Computed values

According to r²SCAN+rVV10, the ligand transfer F* + SiHCl(CH3)2 → Cl* + SiHF(CH3)2, which hands Cl to a top Ga atom (originally bonded to 6 F) on six-coordinated surface site of GaF3(01-12) (A = 2.01 nm² per surface cell) has an interatomic Cl-Ga distance in the activated complex (bond made by the reaction) of 2.84 Å, an interatomic Si-F distance in the activated complex (bond made by the reaction) of 3.23 Å, a silicon-chlorine distance in the transition-state geometry, for the bond that breaks of 2.14 Å, a fluorine-gallium distance in the transition-state geometry, for the bond that breaks of 2.00 Å and a lower bound on the barrier's imaginary frequency along the reaction coordinate at the transition state of 38 cm⁻¹.